First-principles data

triclinic Fe9Al7In5 (P1, no. 1) by PET-OMat-S (machine-learned potential) → bulk elastic modulus 104 GPa
trigonal InGa2AlP4 (P3m1, no. 156), neutral vacancy on the Al sublattice (V(Al)), 32-atom cell by GGA-PBEsol (remark: doubtful: the moment doesn't fit the electron count, so bands are partly filled on this k-mesh) → net spin magnetic moment per cell 0.666 μB, largest single-site spin moment (m_max) 0.104 μB
Ni2AuSe3 (P-3m1), Ag substituting for Au, 1 in 6 by r²SCAN → substitution energy -0.2 eV
triclinic MnCoPt4Ni8 (P-1, no. 2) by HSE (remark: doubtful: the run may have ended in a false, metastable or unconverged electronic or spin state) → net magnetization 1.0 μB per atom
tetragonal ZrPd2Au(100) (I4/mmm, no. 139), 6.0 Å film by HSE → calculated electronic band gap 0.0 eV
V3SiC (Pnma) by GGA-PBEsol → calculated electronic band gap 0.0 eV
triclinic Ta9As2Te16 (P1, no. 1), close pair by rev-vdW-DF2 (remark: doubtful: it includes the strain energy of another functional's geometry) → pair interaction energy (negative = attractive) 0.059 eV
Ti2NbSi6 (C222), (001) surface, 13.1 Å film by r²SCAN → average nearest-neighbour interatomic distance 2.566 Å, slab thickness d between the centres of the outermost atoms 11.01 Å, minimum atomic pair distance r_min 2.513 Å